First-principles data

When an O atom (bonded to 4 Zn; 3.24 Å from the defect) at an O vacancy (charge +2; the missing O was bonded to 1 In, 1 Ga and 1 Zn; nearest metals Zn at 1.7 Å, In at 2.1 Å, Ga at 2.9 Å, Zn at 3.2 Å and Zn at 3.5 Å) in amorphous InGaZnO4 generated with a cooling rate of 270 K/ps is calculated with HSE06 on r2SCAN geometries (remark: such values missed their lab check; a learned potential made the glass; includes a lasting rearrangement of the glass), the quadrupole coupling C_Q of ¹⁷O is -1.81 MHz.